DFT results

crystal & system & theory & remark & result \\
\hline
decomposition of adsorbed CHC into adsorbed CH and adsorbed C on Al/Cu-terminated θ-CuAl$_2$(101) & - & optB88-vdW//rev-vdW-DF2 & the same calculation in rev-vdW-DF2 missed its lab check; the saddle has no imaginary mode on a rigid slab; the surface itself rearranges & activation barrier relative to the adsorbed reactant 1.15 eV \\
reaction MoCp(CO)2(NO)* → MoCp(CO)2* + NO* on Mo(321) precovered with 1.8 (Cp) per nm² & 1.67 nm² cell & r2SCAN+rVV10//rev-vdW-DF2 & the same calculation in rev-vdW-DF2 missed its lab check on clean surfaces' barriers; an adsorbed state may be short-lived; the saddle has no imaginary mode on a rigid slab & activation barrier relative to the adsorbed reactant 1.02 eV \\
RuOF4(a) → RuF4(a) + O(a) on the Ru(0001) surface with a preadsorbed zinc density of 15.7 atoms/nm² & periodic surface cell of 1.02 square nanometres & rev-vdW-DF2 & this method missed its lab check on clean surfaces' barriers; an adsorbed state may be short-lived; the barrier may be far too high, as the path may not begin at the reactant's lowest pose & activation barrier relative to the adsorbed reactant 0.44 eV \\
F-transfer step from adsorbed AlHF to the Pt(111) surface, AlHF* → AlH* + F* & - & r2SCAN+rVV10//rev-vdW-DF2 & the same calculation in rev-vdW-DF2 missed its lab check; the saddle has no imaginary mode on a rigid slab & activation barrier relative to the adsorbed reactant 1.48 eV \\
surface reaction SiF$_4$* → SiF$_3$* + F* on CsCl-type RuSi (110), Ru/Si-terminated, carrying 14.4 Si per nm² beforehand & 0.97 nm² cell & r2SCAN+rVV10//rev-vdW-DF2 & the same calculation in rev-vdW-DF2 missed its lab check on clean surfaces' barriers & activation barrier relative to the adsorbed reactant 1.08 eV; E$_a$,app (from the gas-phase reactant) 0.81 eV; transition-state energy relative to that on the clean surface, both referenced to the gas phase 0.15 eV \\
dissociation of adsorbed Rh(C$_2$H$_4$)$_2$(acac) into adsorbed Rh(C$_2$H$_4$)$_2$ and adsorbed acetylacetonate on the (100) surface of Rh & acac: acetylacetonate & RPBE//rev-vdW-DF2 & DFT didn't follow the whole path & activation barrier relative to the adsorbed reactant 0.54 eV; E$_a$,app (from the gas-phase reactant) 0.46 eV \\
formation of cyclo[C(CH$_3$)CH$_2$CH$_2$CHCH]* and H* from cyclo[C(CH$_3$)CH$_2$CH$_2$CH$_2$CH]* on the Ir(100) facet & - & RPBE//rev-vdW-DF2 & - & activation barrier relative to the adsorbed reactant 0.48 eV; E$_a$,app (from the gas-phase reactant) 0.27 eV \\
reaction Ru(Me-amd)* → Ru* + Me-amd* on Al/Ru-terminated RuAl(110) & Me-amd: N,N'-dimethylacetamidinate & r2SCAN+rVV10//rev-vdW-DF2 & the same calculation in rev-vdW-DF2 missed its lab check; the slab's lower magnetic state isn't used & activation barrier relative to the adsorbed reactant 0.74 eV \\
reaction Co(acac)2* → Co(CH3C(O)CHC(CH2)O)(acac)* + H* on Si-terminated CoSi2(111) precovered with 6.1 Co per nm² & 1.49 nm² cell, acac: acetylacetonate & r2SCAN+rVV10//rev-vdW-DF2 & the same calculation in rev-vdW-DF2 missed its lab check on clean surfaces' barriers; may include the slab's own magnetism; may be bound too weakly, as this method favours another spin & activation barrier relative to the adsorbed reactant 0.79 eV \\
the reaction Ta(NH2)Cp(CO)3* → TaCp(CO)3* + NH2* on N-terminated ε-TaN(10-11) & - & rev-vdW-DF2 & this method missed its lab check & activation barrier relative to the adsorbed reactant 0.00 eV \\
reaction MoH2Cp2* → MoHCp2* + H* on Si-terminated tetragonal MoSi2(112) precovered with 6.1 Cl per nm² & 1.65 nm² cell & r2SCAN+rVV10//rev-vdW-DF2 & the same calculation in rev-vdW-DF2 missed its lab check on clean surfaces' barriers; the surface itself rearranges; includes a transfer of charge that depends on the cell, and is probably overstated; the layer rearranges into a higher form than its reference, and a lower one may exist; the search may have missed a lower arrangement of the layer; may include a further rebuilding of the surface; getting through the layer probably has a higher barrier & activation barrier relative to the adsorbed reactant 0.41 eV \\
the reaction Al(dmap)(CH3)* → Al(dmap)* + CH3* on Al/Ni-terminated NiAl(110) precovered with 3.2 Al(CH3) per nm² & 0.94 nm² cell, dmap: 1-dimethylamino-2-propoxide & optB88-vdW//rev-vdW-DF2 & the same calculation in rev-vdW-DF2 missed its lab check on clean surfaces' barriers & activation barrier relative to the adsorbed reactant 1.13 eV; reverse reaction barrier with respect to separately adsorbed products 0.41 eV; transition-state energy relative to that on the clean surface, both referenced to the gas phase -0.04 eV \\
the reaction CN* → C* + N* on Si-terminated HfSi(210) (axes b < c < a) & - & RPBE//rev-vdW-DF2 & the surface itself rearranges & activation barrier relative to the adsorbed reactant 0.97 eV \\
reaction EtCpH* → (EtCp)* + H* on Ni/Si-terminated NiSi(111) precovered with 1.9 (EtCp) per nm² & 1.54 nm² cell, EtCpH: 1-ethylcyclopentadiene & r2SCAN+rVV10//rev-vdW-DF2 & the same calculation in rev-vdW-DF2 missed its lab check on clean surfaces' barriers & activation barrier relative to the adsorbed reactant 0.67 eV; reverse reaction barrier with respect to separately adsorbed products 1.26 eV \\
reaction AlCl* → Al* + Cl* on Al-terminated D023-ZrAl3(110) & - & RPBE//rev-vdW-DF2 & - & activation barrier relative to the adsorbed reactant 0.37 eV; E$_a$,app (from the gas-phase reactant) -1.25 eV \\
reaction Ti(N(CH3)2)3(Cp)* → Ti(CH3NCH2)(N(CH3)2)2(Cp)* + H* on Si-terminated C54-TiSi2(111) precovered with 2.8 (Cp) per nm² & 1.82 nm² cell & rev-vdW-DF2 & this method missed its lab check on clean surfaces' barriers & activation barrier relative to the adsorbed reactant 1.03 eV; E$_a$,app (from the gas-phase reactant) 0.34 eV \\
reaction Al(Me-amd)(C2H5)2* → Al(Me-amd)(C2H5)* + C2H5* on Al-terminated Ni2Al3(10-11) & Me-amd: N,N'-dimethylacetamidinate & RPBE//rev-vdW-DF2 & further bonds break past the saddle & activation barrier relative to the adsorbed reactant 0.67 eV; E$_a$,app (from the gas-phase reactant) 0.27 eV \\
decomposition of Al(CH$_3$)$_2$Cl* to Al(CH$_3$)$_2$* + Cl* over Al/Ir-terminated IrAl(110) in the presence of coadsorbed CH$_3$ (7.8 nm⁻²) & 1.02 nm² cell & RPBE//rev-vdW-DF2 & the surface itself rearranges; the layer rearranges into a higher form than its reference, and a lower one may exist; the reactant is unbound in this method, so this means little & activation barrier relative to the adsorbed reactant 3.48 eV \\
the reaction cyclo[CH(SiI)CHCHCHCH]* → (Cp)* + SiI* on Si-terminated Mo5Si3(110) & - & r2SCAN+rVV10//rev-vdW-DF2 & the same calculation in rev-vdW-DF2 missed its lab check; a bond is so stretched that an adsorbate may be little more than its pieces; the barrier may be far too high, as the path may not begin at the reactant's lowest pose & activation barrier relative to the adsorbed reactant 1.02 eV \\
reaction SiH3CH3* → CH3* + SiH3* on Si-terminated NbSi2(10-12) precovered with 7.8 CH3 per nm² & 1.53 nm² cell & rev-vdW-DF2 & this method missed its lab check on clean surfaces' barriers; the surface itself rearranges; the barrier may be far too high, as the path may not begin at the reactant's lowest pose; the layer rearranges into a higher form than its reference, and a lower one may exist; may include a further rebuilding of the surface; only an estimate, as no saddle converged & activation barrier relative to the adsorbed reactant 1.45 eV \\